Simulation summary

* Si, Ni in an interstitial position next to a substitutional Zn dopant, charge -1, spin 1/2, about Cs symmetry, nucleus: Ni with 5 Si at 2.30 to 2.34 Å and 1 Zn at 2.38 Å, part of the defect and with the most spin: HSE06 (remark: transition-metal guests' couplings missed their lab check; the orbital term is left out, and may be large) axial ⁶¹Ni hyperfine coupling b (A∥ = a + 2b) 39.4 MHz